Computed values

KLaCr2O6 (space group P4/mmm) by GGA-PBE → mean density of states in a window of roughly ±0.2 eV centred on EF 0.488 states/eV per atom, maximum local spin moment 1.568 μ_B
Ca3Ga (space group Fm-3m, cubic) by GGA-PBEsol → mean density of states in a window of roughly ±0.2 eV centred on EF 0.716 states/eV per atom, average vF 3.763 10⁵ m/s